{"formula": "Hf3Po2", "sg": "I4/mmm, No. 139", "xc": "r²SCAN+rVV10", "CIELAB lightness L*": 69, "redness (a*)": -2, "yellowness (b*)": -3, "chroma C*": 4}